Simulation summary

[DFT-r2SCAN] Sc2Pt3Ge2 in No. 55: E_form = -1.09 eV/atom
[r²SCAN+rVV10] NaPbI3 in No. 161: calculated smallest direct band-gap energy Eg,dir = 2.68 eV, calculated Eg^SOC = 1.64 eV
[r²SCAN+rVV10] ZnMnTeSe in No. 160: volume = 26.4 Å³ per atom
[DFT-r2SCAN] Y2Ru2Ga2C in No. 12: Ga 4p orbital occupancy per atom = 2.3, occupied Ga 4p band centre relative to EF = -2.45 eV, C 2p orbital occupancy per atom = 3.0, occupied C 2p band centre relative to EF = -4.46 eV